Simulation summary

1. AuInNiSn (C2/m): r2SCAN+rVV10 ΔE_f -0.22 eV/atom
2. PdRb2Se2 (Immm): HSE06 (remark: doubtful: it includes the strain energy of another functional's geometry) ΔE_f -1.04 eV/atom
3. Cr2Cu2S6Sb (C2/m): r2SCAN+rVV10 ΔE_f -0.62 eV/atom
4. In5As2Sb3 (Cm): SevenNet-l3i5 (machine-learned potential) ΔE_f -0.16 eV/atom
5. Na6TeSeH2 (Fm-3m): GGA-PBEsol ΔE_f -0.66 eV/atom
6. TaTiW4 (Cmmm): TM (remark: doubtful: it includes the strain energy of another functional's geometry) ΔE_f -0.08 eV/atom
7. AgAu3Pd2Pt5 (Cm): GGA-PBEsol ΔE_f 0.03 eV/atom
8. Au2Se4SnSr (I222): BLYP (remark: doubtful: it includes the strain energy of another functional's geometry) ΔE_f -0.63 eV/atom